Computed values

titanium monoaluminide (space group P4/mmm, tetragonal), V_Al–S complex, S next to 8 Ti and 4 Al, including the vacancy's formation, S taken from S2 gas, removed Al referred to the pure element by PBEsol on rescaled r2SCAN geometries (remark: not checked against measurements; run without spin, though r2SCAN would give the crystal moments) -> solution energy (without zero-point energy) -0.81 eV, solution energy (with zero-point energy from r2SCAN) -0.81 eV
MoN (space group Pnma), Si on N's site by optB86b-vdW on r2SCAN geometries (remark: not checked against measurements; the perfect host can distort, which makes this less sure) -> solution energy (against bulk Si and N2) 4.23 eV